DFT results

formula	space group	case	functional	remark	result	observed
Fe2CoPd	P-6m2	-	DFT-PBE	-	net moment 1.83 μB per atom	-
TaRu3	Pm-3m	-	DFT (r2SCAN)	-	volume 14.6 Å³ per atom	-
HfNF	F-43m	-	PET-MAD-S 1.6+D3(BJ) (machine-learned potential)	-	volume 11.2 Å³ per atom	-
tetragonal ordered Ba0.5Sr0.5HfO3	P4/mmm	-	RPBE	-	mean electron mass 0.47 electron masses	-
tetragonal CuO4Sn3	P4mm	-	MACE-MPA-0 (machine-learned potential)	doubtful: it includes the strain energy of another functional's geometry	energy of formation -1.19 eV per atom	-
CsCl-type RhY	-	at 8 GPa	DFT-PBE	doubtful	density of states within about 0.2 eV of the Fermi level 0.513 states/eV per atom; mean Fermi velocity 4.960 10⁵ m/s	-
rhombohedral CdPbSSe	R3m	+1.5% (0001) biaxial strain	rev-vdW-DF2	-	hole mass (harmonic mean over directions) 0.544 m_e; energy relative to the unstrained cell 3.007 meV/atom; mean in-plane stress, positive in tension 1.392 GPa	-
AlB2-type yttrium diboride	-	+1% (0001) biaxial strain	PET-MAD-S 1.6 (machine-learned potential)	without LO-TO splitting	top optical phonon 566 cm⁻¹	-
rhombohedral ordered Hf0.4Zr0.6O2	R-3m	+3% (0001) biaxial strain, out-of-plane dimension fixed	DFT-PBEsol	-	mean electron mass 0.93 electron masses	-
HfS2 (hafnium disulfide)	-	atomically thin sheet, +1.5% in-plane uniaxial strain perpendicular to the shortest lattice vector	hybrid DFT (HSE06)	-	calculated band gap 2.01 eV	-
tetragonal FeIr2Ni	P4/mmm	-	DFT (r2SCAN)	not the ground state; doubtful	density of states within about 0.2 eV of the Fermi level 1.090 states/eV per atom; mean Fermi velocity 3.610 10⁵ m/s; spin polarisation near the Fermi level -9.75 %; largest spin moment on one atom 2.866 μB	-
monoclinic AlGa5N6	Cm	-	revPBE	-	mean electron mass 0.18 electron masses	-
SrMgF4	Cmc21	+1% biaxial strain in the (001) plane	CHGNet 0.3.0 (machine-learned potential)	-	energy relative to the unstrained cell 0.638 meV/atom; mean in-plane stress, positive in tension 0.711 GPa	-
orthorhombic BiSbW	Pmn21	-	DFT-PBE	-	lattice constant a 3.350 Å; lattice constant b 7.177 Å; lattice constant c 6.388 Å; density 11.13 g/cm³; mean distance to the nearest neighbour 2.739 Å	-
tetragonal ordered HgS0.5Se0.5	P-4m2	+1% [001] uniaxial strain	hybrid DFT (HSE06)	-	calculated band gap 0.00 eV	-
InGa3Sb3As	P3m1	-	PET-OMAD-S (machine-learned potential)	-	energy of formation -0.11 eV per atom	-
Sn2S3Se	-	sheet, +6% uniaxial strain along a shortest lattice vector, other dimensions held	DFT (r2SCAN)	-	calculated band gap 1.42 eV	-
cubic CoPd	Pm-3m	lattice fixed to that of CoFe	r²SCAN+rVV10	-	elastic constant C44 194.4 GPa; largest spin moment on one atom 2.064 μB; Poisson's ratio (Hill average) 0.397	unstrained CoPd (phase not stated): ordered moment 2 μB (for Co, neutron diffraction)
MnFe2Ni9	P-3m1	+1.5% uniaxial strain along [11-20]	DFT-PBEsol	-	volume 10.7 Å³ per atom	-
KYSn2O6	Amm2	-	DFT-PBEsol	-	hole mass (harmonic mean over directions) 1.605 m_e	-
In3O4Br	P4/mmm	at 8 GPa	DFT-PBEsol	doubtful	density of states within about 0.2 eV of the Fermi level 0.205 states/eV per atom	-
trigonal HfN6Ti2Zr3	P-3m1	+3% [11-20] uniaxial strain	DFT-PBEsol	-	mean transverse strain -0.761 %	-
orthorhombic ordered CsAuI1.5Cl1.5	Fmm2	-3.6% [001] uniaxial strain	DFT-PBE	-	calculated smallest direct gap 0.673 eV	-
monoclinic Ga2InN3	Cm	-2% (100) biaxial strain	DFT-PBE	-	hole mass (harmonic mean over directions) 0.271 m_e; energy relative to the unstrained cell 9.427 meV/atom; mean in-plane stress, positive in tension -5.753 GPa	-